Simulation summary

crystal	symmetry	system	method	bond length H-O (at the defect) [Å]	distance H···O (to the nearest acceptor that the defect's H faces) [Å]	net spin moment [μB]
monoclinic HfO2	P21/c	S on O's site next to interstitial H, charge +1, at a 3-fold site of O, C1 symmetry	r2SCAN meta-GGA	0.974	1.888	0